First-principles data

## Nb₄CN₂ (space group I4/mmm)
PBE results
formation energy: -0.89 eV/atom

## SbVO₄ (space group P4/nbm)
PBEsol results
formation energy: -1.91 eV/atom

## ordered In₁.₅Ga₀.₅O₃ (space group R3)
PBEsol results
formation energy: -1.72 eV/atom

## PdCd₂Al intermetallic (space group Pm)
PBE results
remark: doubtful: it includes the strain energy of another functional's geometry
formation energy: -0.25 eV/atom

## corundum-type In2O3 (space group R-3c)
PBE+D3(BJ) results
remark: doubtful: it includes the strain energy of another functional's geometry
formation energy: -1.58 eV/atom
measured: formation enthalpy = -925.92 kJ/mol (α, 298 K)

## Mn₃Fe₃SbP₂ (space group P-6)
r²SCAN results
formation energy: -0.31 eV/atom

## NaAg3Sb4Se7S (space group R3m)
BLYP results
remark: doubtful: it includes the strain energy of another functional's geometry
formation energy: -0.19 eV/atom

## In₄AlPAs₄ (space group Imm2)
LDA results
remark: doubtful: it includes the strain energy of another functional's geometry
formation energy: -0.26 eV/atom

## ordered Sn₀.₂Si₀.₃Ge₀.₅ (space group Imm2)
PBE results
formation energy: 0.06 eV/atom

## copper tin oxide CuSnO₂ (space group P4mm)
SevenNet-l3i5 (machine-learned potential) results
remark: doubtful: it includes the strain energy of another functional's geometry
formation energy: -0.85 eV/atom

## TiNiGe (space group Pnma)
RPBE results
remark: doubtful: it includes the strain energy of another functional's geometry
formation energy: -0.64 eV/atom

## niobium tin platinum sulfide NbSnPtS₆, 2D sheet
PBEsol results
formation energy: -0.57 eV/atom